Simulation summary

According to transition-state theory on r2SCAN+rVV10, the reaction C2H3O2* + H2O → AcOH + OH* at a full inhibitor layer of acetic acid (bound by AcOH → C2H3O2* + ½ H2; 6.7 per nm²) on clean (111) facet of Cu (1.48 nm² periodic slab, gas held at 10 Pa) (remark: this method missed its lab check on layers' densities and losses; includes a rearrangement of the surface; other bonds change too) has an activation energy of the reaction from the adsorbed state, from the local Arrhenius slope at 250 °C of 0.38 eV, a log10 of the pre-exponential factor for the reaction from the adsorbed state in s⁻¹ at 250 °C of 12.7 and a log10 of the first-order rate constant for reaction of the adsorbed species, in s⁻¹, at 250 °C of 9.0. At the transition-state theory on optB88-vdW//r2SCAN+rVV10 level, the reaction Ru(C6H6)(chd) → C12H13Ru* + H* (by C-H scission; Ru(C6H6)(chd) = (benzene)(1,3-cyclohexadiene)ruthenium) at a full inhibitor layer of aniline (bound by aniline → C6H6N* + ½ H2; 1.9 per nm²), less one molecule per cell, on bare Ru(0001) (1.57 nm² cell, gas at 10 Pa) (remark: not checked against measurements; an unconfirmed saddle; with estimated vibrations) shows an activation energy of the reaction from the adsorbed state, from the local Arrhenius slope at 250 °C of 0.40 eV, a log10 of the first-order rate constant for reaction of the adsorbed species, in s⁻¹, at 250 °C of 9.2, a log10 of the rate constant of the reverse reaction in s⁻¹ at 250 °C of 10.1 and a log10 of the reaction probability per surface collision at 250 °C of 0.0. According to transition-state theory on rev-vdW-DF2//r2SCAN+rVV10, the reaction Hf(NMe2)4 → C8H23HfN4* + H* (by C-H scission; Hf(NMe2)4 = tetrakis(dimethylamido)hafnium) at a full inhibitor layer of isopropanol (bound by iPrOH → C3H7O* + ½ H2; 4.0 per nm²), less one molecule per cell, on clean (110) facet of W (1.48 nm² periodic slab, gas held at 10 Pa) (remark: not checked against measurements; from a constrained structure, not a true saddle; with estimated vibrations) has an activation energy of the reaction from the adsorbed state, from the local Arrhenius slope at 250 °C of 0.84 eV, a log10 of the first-order rate constant for reaction of the adsorbed species, in s⁻¹, at 250 °C of 0.5, a log10 of the rate constant of the reverse reaction in s⁻¹ at 250 °C of 3.9 and a log10 of the reaction probability per surface collision at 250 °C of -14.0. At the transition-state theory on r2SCAN+rVV10 level, the reaction BuSH → SBu* + H* (by S-H scission; BuSH = butanethiol) on bare (100) face of TiC (1.21 nm² periodic slab, gas held at 10 Pa) (remark: this method missed its lab check on sticking probabilities) shows an activation energy of the reaction from the adsorbed state, from the local Arrhenius slope at 250 °C of 0.21 eV, a log10 of the pre-exponential factor for the reaction from the adsorbed state in s⁻¹ at 250 °C of 12.6, a log10 of the first-order rate constant for reaction of the adsorbed species, in s⁻¹, at 250 °C of 10.6, a log10 of the rate constant of the reverse reaction in s⁻¹ at 250 °C of 4.1 and a log10 of the site-normalized forward reaction rate in s⁻¹ at 250 °C, treating the reaction as irreversible of 4.4. At the transition-state theory on r2SCAN+rVV10 level, the reaction C3H9Si* + NH3 → C3H11NSi + H* at a full inhibitor layer of (dimethylamino)trimethylsilane (bound by SiMe3(NMe2) + H* → SiC3H9* + C2H7N; 2.8 per nm²) on amorphous SiO2 with 4.1 OH per nm² (1.45 nm² cell, gas at 10 Pa) (remark: this method missed its lab check on layers' densities and losses; one patch of a glass that a learned potential made; the slab has a lower form) shows an activation energy of the reaction from the adsorbed state, from the local Arrhenius slope at 250 °C of 1.25 eV, a log10 of the pre-exponential factor for the reaction from the adsorbed state in s⁻¹ at 250 °C of 10.5, a log10 of the first-order rate constant for reaction of the adsorbed species, in s⁻¹, at 250 °C of -1.5, a log10 of the rate constant of the reverse reaction in s⁻¹ at 250 °C of 4.1, an Ea for desorption of the gaseous product (Arrhenius, 250 °C) of 0.74 eV and a log10 of the prefactor of desorption of the gaseous product in s⁻¹ at 250 °C of 18.2. At the transition-state theory on ωB97M-V//r2SCAN+rVV10 level, the reaction OH* + Hthd → thd* + H2O (Hthd = 2,2,6,6-tetramethyl-3,5-heptanedione (enol)) on amorphous Al2O3 with 7.2 OH per 100 Å² of surface (2.22 nm² periodic slab, gas held at 10 Pa) (remark: r2SCAN+rVV10 missed its lab check on sticking probabilities; one patch of a glass that a learned potential made; the slab has a lower form) shows an activation energy of the reaction from the adsorbed state, from the local Arrhenius slope at 250 °C of 0.58 eV, a log10 of the first-order rate constant for reaction of the adsorbed species, in s⁻¹, at 250 °C of 6.5, a log10 of the rate constant of the reverse reaction in s⁻¹ at 250 °C of 9.0 and a log10 of the reaction probability per surface collision at 250 °C of 0.0. According to transition-state theory on rev-vdW-DF2//r2SCAN+rVV10, the reaction MoO2Br2 → MoO2Br* + Br* at a full inhibitor layer of acetic acid (bound by AcOH → C2H3O* + O* + ½ H2; 3.9 per nm²), less one molecule per cell, on bare Mo(110) (1.54 nm² cell, gas at 10 Pa) (remark: not checked against measurements; an unconfirmed saddle; with estimated vibrations) has an activation energy of the reaction from the adsorbed state, from the local Arrhenius slope at 400 °C of 0.55 eV, a log10 of the first-order rate constant for reaction of the adsorbed species, in s⁻¹, at 400 °C of 9.1, a log10 of the rate constant of the reverse reaction in s⁻¹ at 400 °C of 7.0 and a log10 of the site-normalized forward reaction rate in s⁻¹ at 400 °C, treating the reaction as irreversible of 4.1. At the transition-state theory on HSE06-D3(BJ)//r2SCAN+rVV10 level, the reaction O-H* + Ru(tmm)(CO)3 → O-Ru(CO)3(tmm·H)* (Ru(tmm)(CO)3 = tricarbonyl(trimethylenemethane)ruthenium) at a full inhibitor layer of 3-hexyne (bound by hexyne + H* → C6H11*; 2.7 per nm²) on amorphous TiO2 with 4.1 OH per 100 Å² of surface (1.46 nm² periodic slab, gas held at 10 Pa) (remark: not checked against measurements; one patch of a glass that a learned potential made; with estimated vibrations) shows an activation energy of the reaction from the adsorbed state, from the local Arrhenius slope at 250 °C of 2.20 eV, a log10 of the first-order rate constant for reaction of the adsorbed species, in s⁻¹, at 250 °C of -8.4, a log10 of the rate constant of the reverse reaction in s⁻¹ at 250 °C of 3.4 and a log10 of the site-normalized forward reaction rate in s⁻¹ at 250 °C, treating the reaction as irreversible of -18.0. At the transition-state theory on r2SCAN+rVV10 level, the reaction N-H* + MoCl5 → N-MoCl4* + HCl at a full inhibitor layer of hexafluoroacetylacetone (enol) (bound by Hhfac + NH2* → C5HO2F6* + NH3; 1.7 per nm²), less one molecule per cell, on amorphous Si3N4 with 4.3 NH2 and 4.3 NH per nm² (1.16 nm² cell, gas at 10 Pa) (remark: not checked against measurements; its edge-sharing tetrahedra may be unusually reactive; one patch of a glass that a learned potential made; the slab has a lower form; with estimated vibrations) shows an activation energy of the reaction from the adsorbed state, from the local Arrhenius slope at 400 °C of 1.16 eV, a log10 of the pre-exponential factor for the reaction from the adsorbed state in s⁻¹ at 400 °C of 13.2, a log10 of the first-order rate constant for reaction of the adsorbed species, in s⁻¹, at 400 °C of 4.5, a log10 of the rate constant of the reverse reaction in s⁻¹ at 400 °C of 10.1 and a log10 of the reaction probability per surface collision at 400 °C of -4.1. At the transition-state theory on rev-vdW-DF2//r2SCAN+rVV10 level, the reaction O-H* + Hf(NMe2)4 → O-Hf(NMe2)3* + HNMe2 (Hf(NMe2)4 = tetrakis(dimethylamido)hafnium) at a full inhibitor layer of (dimethylamino)trimethylsilane (bound by SiMe3(NMe2) + H* → SiC3H9* + C2H7N; 2.5 per nm²), less one molecule per cell, on amorphous HfO2 with 6.7 OH per 100 Å² of surface (1.19 nm² periodic slab, gas held at 10 Pa) (remark: not checked against measurements; from a constrained structure, not a true saddle; one patch of a glass that a learned potential made; with estimated vibrations) shows an activation energy of the reaction from the adsorbed state, from the local Arrhenius slope at 250 °C of 0.28 eV, a log10 of the first-order rate constant for reaction of the adsorbed species, in s⁻¹, at 250 °C of 7.2, a log10 of the rate constant of the reverse reaction in s⁻¹ at 250 °C of 12.7 and a log10 of the reaction probability per surface collision at 250 °C of -4.3. According to transition-state theory on rev-vdW-DF2//r2SCAN+rVV10, the reaction O-H* + MoO2Cl2 → O-MoO2Cl* + HCl at a full inhibitor layer of (dimethylamino)trimethylsilane (bound by SiMe3(NMe2) + H* → SiC3H9* + C2H7N; 3.9 per nm²), less one molecule per cell, on amorphous Ta2O5 with 4.7 OH per nm² (1.27 nm² cell, gas at 10 Pa) (remark: not checked against measurements; one patch of a glass that a learned potential made; the slab has a lower form; with estimated vibrations) has an activation energy of the reaction from the adsorbed state, from the local Arrhenius slope at 400 °C of 0.86 eV, a log10 of the first-order rate constant for reaction of the adsorbed species, in s⁻¹, at 400 °C of 6.8, a log10 of the rate constant of the reverse reaction in s⁻¹ at 400 °C of 8.8 and a log10 of the reaction probability per surface collision at 400 °C of -6.2. According to transition-state theory on r2SCAN+rVV10, the reaction O-H* + WF6 → O-WF5* + HF on Cu2O(100) slab with 5.6 bridge-bonded OH per nm² (native Cu oxide model) (1.43 nm² periodic slab, gas held at 10 Pa) (remark: this method missed its lab check on sticking probabilities) has an activation energy of the reaction from the adsorbed state, from the local Arrhenius slope at 250 °C of 0.52 eV, a log10 of the pre-exponential factor for the reaction from the adsorbed state in s⁻¹ at 250 °C of 12.9, a log10 of the first-order rate constant for reaction of the adsorbed species, in s⁻¹, at 250 °C of 7.9, a log10 of the rate constant of the reverse reaction in s⁻¹ at 250 °C of -0.3 and a log10 of the reaction probability per surface collision at 250 °C of -2.1.